DFT results

| Crystal | Symmetry | Case | Method | Remark | Dissolution energy of Be with elemental bulk Be and Al as reference states [eV] |
|---|---|---|---|---|---|
| AlNi | #221 | beryllium incorporated on the aluminum sublattice (Be$_{\mathrm{Al}}$) | optB86b-vdW on r2SCAN geometries | not checked against measurements | 0.76 |